{"formula": "cobalt", "sg": "Fm-3m", "case": "Ti_Co-O_i pair, 108 sites, d = 3.08 Å, 3 shared host neighbours, O 6-fold coordinated by Co, antiparallel magnetic moments", "xc": "r²SCAN", "atomic magnetic moment of titanium [μ_B]": 0.78, "atomic magnetic moment of oxygen [μ_B]": 0.17}